DFT results

Crystal & Space group & Theory & Result \\
\hline
hexagonal Rb$_{2}$K$_{3}$CuAs$_{2}$ & P6$_{3}$/mmc & r2SCAN+rVV10 & nearest neighbours (Cu–As) 2.30 Å; nearest neighbours (K–As) 3.26 Å; nearest neighbours (K–Cu) 3.38 Å; nearest neighbours (Rb–As) 3.40 Å \\
tetragonal AcReN$_{2}$H & P4/mmm & r²SCAN & nearest neighbours (Re–H) 1.95 Å; nearest neighbours (Re–N) 2.00 Å; nearest neighbours (Ac–N) 2.79 Å \\
monoclinic C$_{2}$H$_{9}$N$_{2}$O$_{5}$PTi & P2$_{1}$/c & r2SCAN+U+rVV10 & nearest neighbours (N–H) 1.02 Å; nearest neighbours (H–C) 1.09 Å; nearest neighbours (P–O) 1.53 Å; nearest neighbours (Ti–O) 1.76 Å \\
rhombohedral Mg$_{2}$Rh$_{3}$Ge$_{2}$ & R3m & r²SCAN & nearest neighbours (Mg–Rh) 2.51 Å; nearest neighbours (Rh–Ge) 2.53 Å \\
orthorhombic CaIrAl & Pnma & r²SCAN & nearest neighbours (Ir–Al) 2.55 Å; nearest neighbours (Ca–Ir) 2.97 Å \\
Zr2V4Zn3N3 & C2/c & r²SCAN & nearest neighbours (V–N) 1.96 Å; nearest neighbours (Zr–N) 2.27 Å; nearest neighbours (Zn–Zn) 2.58 Å \\
triclinic C$_{16}$H$_{14}$F$_{6}$N$_{4}$O$_{6}$S$_{2}$Te$_{2}$ & P-1 & r2SCAN+rVV10 & nearest neighbours (C–H) 1.08 Å; nearest neighbours (C–N) 1.32 Å; nearest neighbours (C–F) 1.33 Å; nearest neighbours (O–S) 1.45 Å; nearest neighbours (N–Te) 1.99 Å \\
monoclinic La$_{6}$GeSe$_{2}$S$_{3}$ & C2/m & r2SCAN+rVV10 & nearest neighbours (La–S) 2.92 Å; nearest neighbours (La–Ge) 2.99 Å; nearest neighbours (La–Se) 3.05 Å \\